Calculated properties

[BEEF-vdW] monoclinic ordered Mg0.25Zn0.75Se0.25Te0.75 (Cm), (010) face, 4.3 Å thick layer: E_vac − E_CBM = 3.37 eV
[PBEsol] PdTe2 (P-3m1), Pt substituting for Pd, 1 in 9: density of states within about 0.4 eV of the Fermi energy = 0.432 states/eV per atom
[PBEsol] tetragonal SrPdRuGe2 (I-4m2), (100) face, 4.2 Å thick layer: work function = 3.95 eV
[TASK] CrPd2O6, neutral Cr-on-Pd antisite (CrPd) in a sheet, periodic cell with 27 atoms: net spin magnetic moment per cell = 8 Bohr magnetons, maximum site-projected spin moment = 2.512 Bohr magnetons